According to r2SCAN meta-GGA, interstitial O near the interface of SiO2 on the polar faces of Al0.25Ga0.75N (0.4 Å into the amorphous SiO2 from interface 2, the N face, (000-1), of Al0.25Ga0.75N against SiO2, bonded to 1 N + 1 Si at charge +1, bonded to 1 Al + 1 Ga + 1 Si at charge -2, Fermi level at the VBM of Al0.25Ga0.75N, against O2 molecules) (remark: one site in one model; not converged with the cell's size; not checked against measurements) has a ΔEf, charge state -2 of 4.80 eV.

According to HISS, In-on-Al substitutional defect near the amorphous Al2O3/amorphous InGa3Zn2O8 heterointerface (1.3 Å into the amorphous Al2O3 from interface 2, at a site bonded to 4 O, Fermi level at the VBM of amorphous InGa3Zn2O8, against tetragonal In and fcc Al) (remark: one site in one model; a hybrid's energy for a metal is a doubtful reference; not checked against measurements) has a ΔEf, charge state 0 of 4.86 eV.

At the HISS level, Ga vacancy point defect near the junction of GaN(0001) and Al0.5Ga0.5N lattice-coherent with it in the plane (1.6 Å into the GaN from interface 2, the N face, (000-1), of GaN against Al0.5Ga0.5N, at a site bonded to 4 N, Fermi level at the VBM of GaN, against α-Ga) (remark: one site in one model; a broken-symmetry spin state; a hybrid's energy for a metal is a doubtful reference; not checked against measurements) shows a ΔEf, charge state +1 of 6.77 eV.

According to HISS, an O vacancy near the interface of amorphous La2O3 on amorphous HfO2 (4.1 Å into the amorphous HfO2 from interface 2, at a site bonded to 3 Hf, Fermi level at the VBM of amorphous La2O3, against O2 molecules) (remark: one site in one model; a nearby site is lower; a lower state of another sort isn't counted; a lower structure may be missing; not checked against measurements) has a ΔEf, charge state +2 of -0.16 eV.

At the optB88-vdW//rev-vdW-DF2 level, OH adsorbed on N(CH3)2-precovered Mo(110) with 4.5 N(CH3)2 per nm² (cell cross-section 1.12 nm^2) (remark: the same calculation in rev-vdW-DF2 missed its lab check on clean surfaces) shows an E_f (vs. H2O(g), H2(g)) of -1.09 eV and a shift in adsorption energy vs. the clean surface (positive if weaker) of 0.38 eV.

At the RPBE//rev-vdW-DF2 level, CCHCHCHCO adsorbed on Ir(100) (remark: the same calculation in rev-vdW-DF2 missed its lab check) shows an energy of formation from CH4(g), H2O(g) and H2(g) of 6.61 eV.

According to r2SCAN meta-GGA, substitutional F on the O site in amorphous In-Ga-O (In:Ga = 1:1) (O site with d(O–Ga) = 1.83 Å and d(O–In) = 2.09, 2.10 Å in the defect-free cell, εF at CBM, μ = ½E(F2) and ½E(O2)) (remark: a learned potential made the glass; not checked against measurements; one site in one model; includes a lasting rearrangement of the glass) has a ΔEf (charge +1) of -1.21 eV.

According to HSE06 hybrid DFT, O_i near the o-Hf0.5Zr0.5O2(100)/a-Al2O3 interface (4.7 Å into the orthorhombic Hf0.5Zr0.5O2 from interface 2, bonded to 1 Hf + 2 Zr at charge 0, bonded to 2 Hf + 2 Zr at charge -2, Fermi level at the VBM of orthorhombic Hf0.5Zr0.5O2, against O2 molecules) (remark: one site in one model; the defect moves or rebonds away from this site; its depth differs with its charge; not checked against measurements) has a ΔEf, charge state -1 of 4.48 eV and a ΔEf, charge state -2 of 6.26 eV.

At the HISS level, O-vacancy defect near the interface of an amorphous La2O3 film on amorphous SiO2 (1.5 Å inside amorphous La2O3 from interface 2, site with 4 bonds to La, EF set at EV of amorphous La2O3, exchange with O2 molecules) (remark: one site in one model; not converged with the cell's size; not checked against measurements) shows a ΔEf, charge state 0 of 6.42 eV.

According to r2SCAN meta-GGA, the fluorine-on-oxygen substitutional defect in InGaZnO4 (amorphous, 3 K/ps cooling) (O site with d(O–Ga) = 1.90 Å, d(O–Zn) = 1.92, 2.01 Å and d(O–In) = 2.30 Å in the defect-free cell, εF at CBM, μ = ½E(F2) and ½E(O2)) (remark: a learned potential made the glass; not checked against measurements; one site in one model; includes a lasting rearrangement of the glass) has a ΔEf (charge +1) of -0.86 eV.

According to r2SCAN meta-GGA, interstitial F in amorphous Ga-Zn-O with an Ga/Zn atomic ratio of 1/2 (site where it relaxes to a fluoride ion in the -1 charge state, d(F–Zn) = 1.91, 2.11, 2.32 Å, EF = EC, μ_F = ½E(F2)) (remark: a learned potential made the glass; not checked against measurements; one site in one model) has a ΔEf (charge -1) of -3.81 eV.

At the r2SCAN meta-GGA level, an In-vacancy defect near the Al2O3–In0.5Ga0.5As(001) (cation-terminated) interface (3.3 Å into the In0.5Ga0.5As from interface 2, the lower cation-terminated (001) face of In0.5Ga0.5As against Al2O3, at a site bonded to 4 As, Fermi level at the VBM of In0.5Ga0.5As, against tetragonal In) (remark: one site in one model; includes a wider rearrangement of the stack; the defect moves or rebonds away from this site; not checked against measurements) shows a ΔEf, charge state 0 of 2.64 eV and a ΔEf, charge state -1 of 2.27 eV.